{"compound": "intermetallic Mg2YPd(001) slab", "space_group": "#63", "system": "8.2 Å slab", "method": "HSE", "work function [eV]": 3.19}
{"compound": "ZrBrCl", "system": "Se substituting for Cl in a sheet, 25% Se", "method": "GGA-PBEsol", "remark": "doubtful", "work function [eV]": 4.68}
{"compound": "intermetallic Sr2Ni3", "system": "(110) film, roughly 9 Å in thickness, outermost Sr sites occupied by Ca", "method": "vdW-DF2", "work function [eV]": 3.54}
{"compound": "intermetallic Mg4ScRh5(110) slab", "space_group": "#123", "system": "6.6 Å slab", "method": "r2SCAN+SOC", "work function [eV]": 4.32}